Sc3C2 (space group R-3m) by WC (remark: doubtful: it includes the strain energy of another functional's geometry) -> total energy with respect to the P-3m1 structure 8.18 meV/atom
LaAu2ZnAl (space group I-4m2, #119) by PET-OMat-S (machine-learned potential) -> cell volume per atom 21 Å3/atom